| Compound | Symmetry | Case | Functional | Remark | Result |
|---|---|---|---|---|---|
| antiperovskite Sc3InN | Pm-3m | -3.6% uniaxial strain along [110] | DFT (LDA) | - | density of states within about 0.2 eV of the Fermi level 0.463 states/eV per atom |
| ordered Cs0.5Rb0.5SrP | P4mm, no. 99 | - | DFT-r2SCAN | - | lowest optical phonon at the zone centre (negative if imaginary) 30.95 cm⁻¹ |
| Ca2Au | I4/mmm, no. 139 | - | TM | doubtful | density of states within about 0.2 eV of the Fermi level 0.764 states/eV per atom; mean Fermi velocity 4.916 10⁵ m/s |
| Co2FeSn | P4/mmm | - | DFT-r2SCAN | - | density of states within about 0.2 eV of the Fermi level 0.226 states/eV per atom; mean Fermi velocity 6.884 10⁵ m/s; spin polarisation near the Fermi level 27.19 %; largest spin moment on one atom 3.209 μB |
| BaPdSe | Cmcm, no. 63 | - | DFT-PBEsol | - | density of states within about 0.4 eV of the Fermi level 0.088 states/eV per atom; highest zone-centre vibration of the computed cell 182.2 cm⁻¹ |
| PbGe2Si7 | R3m | - | DFT-PBEsol | - | bulk modulus 76 GPa |
| Mg3Y3CuSi2 | P-62m | - | DFT-HSE06 | - | computed band gap 0.00 eV |
| Ca3Zn3BiP2H3 | R3, no. 146 | - | DFT-r2SCAN | - | computed band gap 1.34 eV |
| ordered Sc0.25Ga0.25Al0.5N | Cmmm, no. 65 | - | HSE06+BSE | - | refractive index at 589 nm with excitons 2.557 |
| CuRh2 | P-3m1, no. 164 | - | vdW-DF2 | - | volume 14.8 Å³ per atom |
| SnPtO4 | P2/m, no. 10 | - | MACE-MPA-0 (machine-learned potential) | doubtful; without LO-TO splitting | highest zone-center phonon frequency 695 cm⁻¹ |
| Ag2PbCdCl6 | R3 | - | MACE-MPA-0 (machine-learned potential) | - | volume 27.1 Å³ per atom |